Simulation summary

When Au5LaS4 (P-1) is calculated with r2SCAN, the static dielectric constant κ is 18.5.
When GaO5SrTa (C2/c) is calculated with r2SCAN, the static dielectric constant κ is 22.6.